DFT results

Q: What does HSE06 on r2SCAN geometries give for the (0001) intrinsic stacking fault with ...ABABCACA... stacking in ZnO (P63mc, hexagonal) (normal strain of +3% across the plane (positive = tensile), σ_⊥ held at the resulting value and its work included) (remark: not checked against measurements)?
A: The planar fault energy is 63.9 mJ/m².

Q: What does DFT-r2SCAN give for the intrinsic stacking fault (ISF) on (111) in Si (Fd-3m, cubic) (free-hole density of 2×10²⁰ /cm³) (remark: not checked against measurements)?
A: The planar fault energy is 51.0 mJ/m².

Q: What does LDA on r2SCAN geometries give for the I_1 stacking fault on (0001) in Hf (P63/mmc, hexagonal) (ε_xx = ε_yy = +2%, with x and y in the plane) (remark: not checked against measurements)?
A: The planar fault energy is 210 mJ/m².

Task: estimate the DFT-r2SCAN result for the APB on (112) in InP (F-43m, cubic) (with a lateral rigid-body shift off the ideal structure, averaged over both inequivalent boundaries) (remark: not checked against measurements; the two boundaries charge each other, so it depends on their spacing).
Answer: planar fault energy 734 mJ/m²

Q: What does DFT-r2SCAN give for the extrinsic stacking fault (ESF) on (0001) in GaN (P63mc, hexagonal) (remark: not checked against measurements)?
A: The planar fault energy is 79.5 mJ/m² and the unrelaxed fault energy is 80.2 mJ/m².

Q: What does PBEsol on r2SCAN geometries give for the I3 (T2) fault on the (0001) plane of Re (P63/mmc, hexagonal) (remark: not checked against measurements)?
A: The planar fault energy is 53.9 mJ/m².

Task: estimate the DFT-r2SCAN result for the antiphase boundary on (110) in InAs (F-43m) (after sliding sideways from the ideal structure, with 2×10²⁰ free electrons per cm³) (remark: not checked against measurements).
Answer: planar fault energy 440 mJ/m²

Task: estimate the HSE06 on r2SCAN geometries result for the prismatic SF lying in the (11-20) plane of InN (P63mc, hexagonal) (rigid-body shift (1/2)[1-101]) (remark: not checked against measurements).
Answer: planar fault energy 646 mJ/m²

Q: What does HSE06 on r2SCAN geometries give for the APB on (110) in SiC (F-43m, cubic) (after in-plane rigid-body translation from the ideal structure, hole concentration 2×10²⁰ cm⁻³) (remark: not checked against measurements; the cell has little or no gap)?
A: The planar fault energy is 2100 mJ/m².

Q: What does LDA on r2SCAN geometries give for the intrinsic stacking fault on (111) in ZnS (F-43m) (under 2% compressive biaxial strain in the plane) (remark: not checked against measurements)?
A: The planar fault energy is 7.8 mJ/m².

Q: What does HSE06 on r2SCAN geometries give for the inversion domain boundary of the type IDB* on (10-10) in BeO (P63mc) (under 2% tensile biaxial strain in the plane) (remark: not checked against measurements)?
A: The planar fault energy is 118 mJ/m².

Task: estimate the PBEsol on r2SCAN geometries result for the intrinsic stacking fault on (111) in a random fcc Al0.917Ag0.083 alloy (without segregation) (remark: the same calculation in r2SCAN missed its lab check).
Answer: fault energy per unit area 155 mJ/m²